DFT results

At the LC-ωPBE-D3(BJ)/SMD//B3LYP-D4 level, the aqueous-phase hydrolysis of the B-O linkage by water in the B(OH)2-OB(OH)2 cluster representing B2O3 (3 further explicit waters, in pure water, associative path) (remark: this method missed its lab check; the change with temperature is unreliable) shows a log10 of the Eyring rate constant per bond (s⁻¹) in pure water at 80 °C of 4.3 and a log10 of the Eyring rate constant per bond (s⁻¹) in pure water at 160 °C of 4.4.

According to r2SCAN-D4/SMD//B3LYP-D4, H3PO4-assisted hydrolysis of the Si-Br bond of Si(SiH3)3-Br (cluster model of halogen-etched Si) in water (3 further explicit waters, etchant at 1 mol/L, associative path) (remark: this method missed its lab check; the change with temperature is unreliable; rough, as its top isn't a saddle) has a common logarithm of the transition-state theory (TST) rate per bond per second in 1 molar etchant at 80 °C of 5.1 and a common logarithm of the transition-state theory (TST) rate per bond per second in 1 molar etchant at 160 °C of 4.9.

At the ωB97M-V/C-PCM//B3LYP-D4 level, the aqueous cleavage of the Ga-Sb bond of GaCl2(H2O)-SbH2 (a cluster model of GaSb) by OH⁻ (3 further explicit waters, etchant at 1 mol/L, hydrolysis) (remark: this method missed its lab check; the change with temperature is unreliable; the metal has fewer neighbors than in many solids, so may react far more easily than its film; the metal may hold too few waters; ωB97M-V's barriers on metals are below measured ones) shows a common logarithm of the transition-state theory (TST) rate per bond per second in 1 molar etchant at 80 °C of -12.3.

According to DLPNO-CCSD(T)/CBS//B3LYP-D4 plus ωB97M-V/SMD solvation, Si–O bond scission in Si(OH)F2-OSiH3, a molecular model of SiO2, via acidic hydrolysis with H3O⁺ in water (3 further explicit waters, etchant at 1 mol/L, associative path) (remark: this method missed its lab check; the change with temperature is unreliable; probably too high, as the hydronium must stay beside the bond) has a common logarithm of the transition-state theory (TST) rate per bond per second in 1 molar etchant at 80 °C of -1.1 and a common logarithm of the transition-state theory (TST) rate per bond per second in 1 molar etchant at 160 °C of -0.5.